First-principles data

| compound | symmetry | system | theory | remark | result |
|---|---|---|---|---|---|
| dissociation of adsorbed CH$_3$CH$_2$CH$_3$ into adsorbed CH$_3$CH$_2$CH$_2$ and H on Mo(321) | - | - | harmonic transition-state theory on r²SCAN+rVV10//rev-vdW-DF2 | the same calculation in rev-vdW-DF2 missed its lab check on barriers | lg(k$_{fwd}$/s⁻¹) at 200 °C 8.7; lg(k$_{fwd}$/s⁻¹) at 300 °C 9.4; lg(k$_{fwd}$/s⁻¹) at 400 °C 9.9; log10 of the reverse reaction rate per site in s⁻¹ at unit coverages and 300 °C -0.2; log10 of the reactive sticking coefficient at 300 °C -0.8 |
| amorphous In-Ga-Zn-O (In:Ga:Zn = 2:3:1) | - | In atom (bonded to 6 O; 3.11 Å from the defect) at an O vacancy holding two H (charge +2; as one H on metal and a hydroxyl; the missing O was bonded to 2 In, 1 Ga and 1 Zn; nearest metals Ga at 1.8 Å, In at 2.2 Å, Zn at 2.5 Å, In at 2.5 Å and In at 3.6 Å) | LAK on r²SCAN geometries | such values missed their lab check, which had only other elements; a learned potential made the glass | C_Q(¹¹⁵In) 206 MHz |
| isolated neutral P–Mo diatomic system | - | positive sign corresponds to δ+ on Mo, lowest electronic state obtained | scalar-relativistic r²SCAN | - | dipole moment at a separation of 1.8 Å 2.42 D; dipole moment at a separation of 2 Å 3.16 D |
| gaseous RhBr(CO) | - | name: bromo(carbonyl)rhodium | binary-encounter-Bethe (BEB) theory on Hartree-Fock orbitals with an ωB97M-V threshold | not checked against measurements; Hartree-Fock's electronic state may differ from DFT's | σ$_{ion}$ (total, electron impact, 10 eV) 0.327 Å²; σ$_{ion}$ (total, electron impact, 12 eV) 1.27 Å²; σ$_{ion}$ (total, electron impact, 15 eV) 2.92 Å²; σ$_{ion}$ (total, electron impact, 20 eV) 5.41 Å²; σ$_{ion}$ (total, electron impact, 30 eV) 8.82 Å²; σ$_{ion}$ (total, electron impact, 50 eV) 11.4 Å² |
| L12 Al3Sc | Pm-3m | - | r²SCAN+rVV10 | - | change in equilibrium volume relative to rev-vdW-DF2 -1.0 % |
| chlorine-terminated Si(001)-2×1 surface | - | reaction SiH4(g) + Cl* → H* + SiH3Cl(g) (exchange with a surface group; the two bonds swap partners) at a surface Si atom, in-plane supercell area 2.36 nm² | RPBE//r²SCAN+rVV10 | not checked against measurements; includes a rearrangement after desorption | ΔE‡_overall, largest rise from any state to a subsequent one, desorption step included 2.13 eV |
| dissociation of adsorbed SiH$_2$OH into adsorbed SiHOH and H on W(110) | - | - | r²SCAN+rVV10//rev-vdW-DF2 | the same calculation in rev-vdW-DF2 missed its lab check | energy barrier for the surface reaction from the adsorbed initial state 0.03 eV |
| Pd3Bi | Pmma | r2SCAN structure, axes c < b < a | LAK + Boltzmann transport with a constant mean free path | the same calculation in r2SCAN missed its lab check; a component's sign depends on the scattering that is assumed | ordinary Hall coefficient R$_0$ at 295 K in a weak field parallel to a (negative for electron-like carriers) -0.574 ×10⁻¹⁰ m³/C; ordinary Hall coefficient R$_0$ at 295 K in a weak field parallel to b (negative for electron-like carriers) -3.44 ×10⁻¹⁰ m³/C; 295 K low-field ordinary Hall coefficient (B along c, electrons negative, holes positive) -0.687 ×10⁻¹⁰ m³/C; ordinary ⟨R$_H$⟩ (295 K, B → 0, orientation average) -1.57 ×10⁻¹⁰ m³/C |
| amorphous SiO$_2$ with 4.1 OH/nm² | - | band of the O-H stretch of OH bonded to Si (one mode per cell) at the reacting site after the step O-H* + O-MoCl4* → (O)2MoCl3* + HCl (earlier: MoCl5 binds at O-H and loses Cl as HCl), 1.5 nm² per periodic cell | PBEsol | one small patch, and a learned potential made the glass; the product may have lower forms | avg. bond length (stretching bonds) 0.970 angstrom |
| 3C-SiC | F-43m | O on C's site, charge +2, no free-carrier scattering, 1e20 defects/cm³ | PBEsol (partly with r²SCAN force constants) + T-matrix and Boltzmann transport | the same calculation in r2SCAN missed its lab check on dopants that give free carriers; the defect's scattering is probably a little low; may not be converged in the phonon mesh | phononic thermal conductivity k$_{ph}$ at 200 K 434 W/m-K; phononic thermal conductivity k$_{ph}$ at 400 K 210 W/m-K; phononic thermal conductivity k$_{ph}$ at 600 K 142 W/m-K |
| isolated neutral Na–Se diatomic system | - | projectile: Na, target: Se at rest, energy: lab frame, scattering: classical, potential: repulsive part, state: lowest found | scalar-relativistic r²SCAN | not checked against measurements | nuclear stopping cross-section ε$_n$ at an incident energy of 129 eV 133 eV Å²; nuclear stopping cross-section ε$_n$ at an incident energy of 387 eV 236 eV Å²; nuclear stopping cross-section ε$_n$ at an incident energy of 1291 eV 387 eV Å²; nuclear stopping cross-section ε$_n$ at an incident energy of 3873 eV 527 eV Å² |
| clean Ge(001)-(2×1) | - | reaction H2O(g) → OH* + H* (dissociative adsorption) at the two atoms of one dimer (bare Ge and bare Ge), in-plane supercell area 2.56 nm² | RPBE//r²SCAN+rVV10 | r2SCAN+rVV10 missed its lab check on barriers | activation energy from the adsorbed state 0.91 eV; energy of the transition state above the separated reactants 0.72 eV; E$_a$,rev 1.33 eV |
| amorphous indium-gallium oxide (3:1 In:Ga) | - | O atom (bonded to 2 In and 1 Ga; 2.66 Å from the defect) at an O vacancy holding two H (charge +2; as one H on metal and a hydroxyl; the missing O was bonded to 2 In and 2 Ga; nearest metals Ga at 2.0 Å, In at 2.2 Å, Ga at 2.2 Å, In at 2.7 Å and Ga at 3.4 Å) | r2SCAN | such values missed their lab check; a learned potential made the glass | ¹⁷O C_Q 3.97 MHz; quadrupole asymmetry parameter η 0.49 |
| amorphous Si$_3$N$_4$ with surface densities of 4.3 NH$_2$ and 4.3 NH per nm² | - | reaction phenol → OPh* + H* (by O-H scission, opening one of the surface's Si-N bonds), in-plane cell area 1.16 nm² | optB88-vdW//r²SCAN+rVV10 | r2SCAN+rVV10 missed its lab check on barriers; its edge-sharing tetrahedra may be unusually reactive; one patch of a glass that a learned potential made; the slab has a lower form | activation barrier from the adsorbed state 1.19 eV; saddle-point energy relative to the isolated reactants 0.02 eV |
| pseudomorphic GaP on Si(001) | - | mean line of the regular Ga atoms inside the GaP in a stack | r²SCAN ΔSCF on HSE06 geometries | one small model of the interface | difference of the Ga 2p binding energy from that of gaseous GaCl3 (the solid's counted from the valence band maximum of Si, and the gas's from the vacuum level) -9.02 eV |
| amorphous In-Ga-Zn-O (In:Ga:Zn = 4:2:3) | - | In atom (with a share of the trapped electrons; neighbours O at 2.07, 2.21, 2.31 and 2.37 Å; nearest metal In at 2.75 Å; 5.71 Å from the defect) at interstitial H (charge -1; as a hydroxyl; nearest metals In at 2.6 Å, In at 2.7 Å, In at 3.0 Å, Zn at 3.0 Å and In at 3.2 Å) | r²SCAN ΔSCF | not checked against measurements; a learned potential made the glass; metals trap two of the electrons, and in HSE06 such forms are almost never as stable as charge +1; without the cell's charged background, about 0.2 eV higher per unit of positive charge | In 3d core-level binding energy shift relative to the In average in the defect-free film -0.20 eV |